Calculated properties

hcp copper by r²SCAN -> D(E) averaged from about 0.2 eV below to about 0.2 eV above EF 0.308 states/eV per atom, ⟨vF⟩ 10.50 10⁵ m/s
Si4C3Ge [R3m] by rev-vdW-DF2 -> D(E) averaged from about 0.2 eV below to about 0.2 eV above EF 0.246 states/eV per atom
cubic Ba2ZrFeO6 [Fm-3m] by revPBE -> D(E) averaged from about 0.2 eV below to about 0.2 eV above EF 0.252 states/eV per atom, spin polarization around the Fermi energy 36.97 %, highest spin moment of any atom 3.195 μ_B
monoclinic Ti2VPtGe4 [Pm], at 4 GPa by GGA-PBEsol -> D(E) averaged from about 0.2 eV below to about 0.2 eV above EF 0.549 states/eV per atom
rhombohedral Nb3V3Mn2 [R3m] by GGA-PBE -> D(E) averaged from about 0.2 eV below to about 0.2 eV above EF 1.084 states/eV per atom
rhombohedral SnGe7Si2 [R3m], +2% biaxial strain in the (0001) plane by optB88-vdW (remark: doubtful) -> D(E) averaged from about 0.2 eV below to about 0.2 eV above EF 0.038 states/eV per atom
orthorhombic MnCo2Ni [Pmma], +2% uniaxial strain along [010], other dimensions held by GGA-PBE -> D(E) averaged from about 0.2 eV below to about 0.2 eV above EF 1.555 states/eV per atom, spin polarization around the Fermi energy -1.75 %, highest spin moment of any atom 2.666 μ_B, E_strained − E_unstrained 2.147 meV per atom, tension-positive uniaxial stress 3.586 GPa
tetragonal lutetium nickel borocarbide (LuNi2B2C) [I4/mmm] by GGA-PBEsol (remark: doubtful: the average over energy may be far from the value at the Fermi level itself, and can even change the other way) -> D(E) averaged from about 0.2 eV below to about 0.2 eV above EF 0.488 states/eV per atom
rhombohedral PbHgSeTe [R3m] by rSCAN (remark: doubtful: the average over energy may be far from the value at the Fermi level itself, and can even change the other way) -> D(E) averaged from about 0.2 eV below to about 0.2 eV above EF 0.156 states/eV per atom
rhombohedral Ga2NP [R3m], -2.4% uniaxial strain along [0001] by LDA -> D(E) averaged from about 0.2 eV below to about 0.2 eV above EF 0.063 states/eV per atom, E_strained − E_unstrained 6.200 meV per atom, tension-positive uniaxial stress -5.576 GPa
ZrMoN2 [P-3m1], +1.5% biaxial strain in the (11-20) plane, other dimensions held by GGA-PBEsol -> D(E) averaged from about 0.2 eV below to about 0.2 eV above EF 0.327 states/eV per atom
monoclinic Ag3In3Bi2 [Pm], at 1.5 GPa by revTPSS (remark: doubtful: it relaxed to a cell whose proportions differ from the given one's by over 8%) -> D(E) averaged from about 0.2 eV below to about 0.2 eV above EF 0.372 states/eV per atom
monoclinic RuBi2FeO6 [C2/m] by GGA-PBEsol (remark: doubtful) -> D(E) averaged from about 0.2 eV below to about 0.2 eV above EF 0.627 states/eV per atom
hcp Ag [P63/mmc], -1.5% biaxial strain in the (11-20) plane by r2SCAN+D3(BJ) -> D(E) averaged from about 0.2 eV below to about 0.2 eV above EF 0.272 states/eV per atom, ⟨vF⟩ 13.75 10⁵ m/s
orthorhombic AgInBi [Imm2] by GGA-PBEsol -> D(E) averaged from about 0.2 eV below to about 0.2 eV above EF 0.437 states/eV per atom, ⟨vF⟩ 9.331 10⁵ m/s
cubic sodium thallide (NaTl) [Fd-3m], +3% biaxial strain in the (110) plane by GGA-PBE -> D(E) averaged from about 0.2 eV below to about 0.2 eV above EF 0.452 states/eV per atom, ⟨vF⟩ 6.311 10⁵ m/s, E_strained − E_unstrained 5.283 meV per atom, half-trace of the in-plane stress tensor (compression negative) 0.890 GPa